Calculated properties

When the neutral magnesium vacancy (V$_{\mathrm{Mg}}$) (site 2 of 2) in Mg$_2$CdO$_3$ (Cc) (36-atom supercell, referenced to the pure elements) is calculated with DFT-r2SCAN, the ΔE$_f$ is 9.1 eV. When the neutral copper vacancy (V$_{\mathrm{Cu}}$) in Fr$_3$Cu$_3$As$_2$ (R$\bar{3}$m) (32-atom supercell, referenced to the pure elements) is calculated with DFT-PBEsol, the ΔE$_f$ is 0.5 eV. We ran DFT-r2SCAN on a neutral gallium-on-phosphorus antisite defect (Ga$_{\mathrm{P}}$) (next to 2 Al and 2 Ga) in ordered Ga$_{0.625}$Al$_{0.375}$P$_{0.25}$As$_{0.75}$ (Pm) (32-atom supercell, referenced to the pure elements) (remark: doubtful) and found that its ΔE$_f$ is 2.9 eV. We ran r²SCAN+rVV10 on a neutral Ir-on-Ge antisite in Ca2Ir2GeSi (P4mm) (24-atom cell, from the pure elements) and found that its ΔE$_f$ is 1.9 eV. We ran DFT-r2SCAN on the neutral silver vacancy (V$_{\mathrm{Ag}}$) in MgLaAgSi$_2$ (I$\bar{4}$m2) (25-atom supercell, referenced to the pure elements) and found that its ΔE$_f$ is 1.1 eV. We ran PET-OMAD-S (machine-learned potential) on a neutral platinum-on-magnesium antisite defect (Pt$_{\mathrm{Mg}}$) (10-fold site) in Mg$_4$YPt$_5$ (P4/mmm) (40-atom supercell, referenced to the pure elements) and found that its ΔE$_f$ is 1.2 eV. We ran OFR2 on a neutral gallium-on-indium antisite defect (Ga$_{\mathrm{In}}$) (site 4 of 4) in In$_4$Ga$_3$P$_6$As (Cm) (42-atom supercell, referenced to the pure elements) (remark: doubtful: it includes the strain energy of another functional's geometry) and found that its ΔE$_f$ is -0.3 eV. When a neutral aluminum-on-silver antisite defect (Al$_{\mathrm{Ag}}$) (site 3 of 4) in Ag$_4$Al$_7$ (P1) (supercell of 33 atoms, under aluminum-rich conditions) is calculated with DFT-r2SCAN, the ΔE$_f$ is 0.2 eV. When neutral nitrogen in an interstitial position (N$_{\mathrm{i}}$) in SrMgAlSn$_2$ (I$\bar{4}$m2) (45-atom supercell, referenced to the pure elements) is calculated with DFT-r2SCAN, the ΔE$_f$ is -0.3 eV. We ran DFT-PBEsol on neutral nitrogen in an interstitial position (N$_{\mathrm{i}}$) in Pt$_2$Pd$_3$Cu (P4/mmm) (54-atom supercell, referenced to the pure elements) and found that its ΔE$_f$ is 1.8 eV. We ran PET-OMAD-S+D3(BJ) (machine-learned potential) on the neutral sulfur vacancy (V$_{\mathrm{S}}$) (site 2 of 4) in WSSe (Pm) (24-atom supercell, referenced to the pure elements) and found that its ΔE$_f$ is 3.9 eV. We ran BEEF-vdW on a neutral copper-on-iron antisite defect (Cu$_{\mathrm{Fe}}$) in A-site-ordered perovskite LaFe$_4$Cu$_3$O$_{12}$ (40-atom supercell, referenced to the pure elements) (remark: doubtful: it includes the strain energy of another functional's geometry) and found that its ΔE$_f$ is 2.0 eV. When a neutral O interstitial in HfTi3C2N2 (R-3m) (32-atom cell, from the pure elements) is calculated with DFT-PBEsol, the ΔE$_f$ is 2.0 eV. We ran BEEF-vdW on the neutral germanium vacancy (V$_{\mathrm{Ge}}$) in SrCoRuGe$_2$ (I$\bar{4}$m2) (25-atom supercell, referenced to the pure elements) (remark: doubtful: it includes the strain energy of another functional's geometry) and found that its ΔE$_f$ is 2.5 eV. When a neutral Pt vacancy in ZrPtGa (P63/mmc) (36-atom cell, from the pure elements) is calculated with PET-MAD-S 1.6 (machine-learned potential), the ΔE$_f$ is 2.5 eV. When the neutral lead vacancy (V$_{\mathrm{Pb}}$) (site 2 of 2) in Pb$_4$CdS$_5$ (Immm) (30-atom supercell, referenced to the pure elements) is calculated with DFT-HSE06 (remark: doubtful: it includes the strain energy of another functional's geometry), the ΔE$_f$ is 2.7 eV.